Calculated properties

crystal; space group; system; functional; remark; result
VWMo2Si8; I-4m2; neutral Si vacancy (next to 3 Mo, 5 Si and 2 W), 24-atom cell, from the pure elements; r2SCAN meta-GGA; doubtful: it includes the strain energy of another functional's geometry; defect formation energy 2.98 eV
Hf4CN3; R-3m; -; PET-MAD-S 1.6 (machine-learned potential); -; energy of formation -1.75 eV per atom
VW₂Si₆(001) surface; Immm; 19.0 Å thin film; DFT (PBEsol); -; work function 4.91 eV
ordered TiCoSb₀.₂₅As₀.₇₅; P-43m; substitutional Ta impurity at the Ti site (TaTi) (site 1 of 2), 1/8 substitution; r2SCAN meta-GGA; -; "lattice constant a 5.657 Å; mean distance from the doped site to its 4 nearest neighbours 2.453 Å; change in volume per atom 0.729 %"